tetragonal intermetallic TiMoCu (P4/nmm), -1.5% equibiaxial strain in (100)
functional: DFT-PBEsol
electron-phonon coupling constant λ: 0.246
electrons' mean free path at 300 K: 10.57 nm

tetragonal intermetallic Ta2Cu (I4/mmm)
functional: DFT-r2SCAN
lowest optical phonon at the zone centre (negative if imaginary): 97.77 cm⁻¹